Computed values

compound & symmetry & theory & shear modulus [GPa] & Young's modulus [GPa] \\
\hline
BaSc2Se4 & Pnma & DFT (r2SCAN) & 35 & 87 \\
Cs2HfO3 & Cmce & r2SCAN+rVV10 & 13 & 33 \\
Cu3Ni2TaO6 & C2/m & r2SCAN+U & 48 & 129 \\
Mg2SnTe4 & I-4 & r2SCAN+rVV10 & 14 & 35 \\
ZnAl4As2Se4 & C222 & r2SCAN+rVV10 & 33 & 82 \\
Li3Ti5Ir3Pt2Sn5 & I-4m2 & r2SCAN+rVV10 & 73 & 190 \\
Zr4Ge3 & I-43d & DFT (r2SCAN) & 67 & 172 \\
K2BeH4 & Pnma & DFT (r2SCAN) & 15 & 36 \\
La2TiVO6 & P21/c & r2SCAN+U & 83 & 212 \\
thorium monosilicide & Cmcm & DFT (r2SCAN) & 31 & 85 \\
rhombohedral praseodymium orthoaluminate & - & DFT (r2SCAN) & 125 & 311 \\
BaVO3 & P1 & r2SCAN+U & 71 & 178 \\